{"compound": "Co3O2(TeO3)", "space_group": "P1", "method": "r2SCAN+U+rVV10", "net magnetic moment μ [μB/atom]": 0.1}
{"compound": "Ca₅As₈", "space_group": "C2/m", "method": "DFT-r2SCAN", "net magnetic moment μ [μB/atom]": 0.0}